DFT results

When the CsCl-type NiAl Σ3 (112)[1-10] symmetric tilt boundary with S replacing Ni (boundary loaded with 4.98 solute atoms per nm²) is calculated with r²SCAN, the nearest-neighbour S–Ni spacing (minimum) is 2.16 Å, the nearest-neighbour S–Al spacing (minimum) is 2.41 Å, the Bader charge on the sulfur solute is -1.52 e and the grain boundary expansion relative to the clean boundary, measured along the boundary normal is 0.36 Å.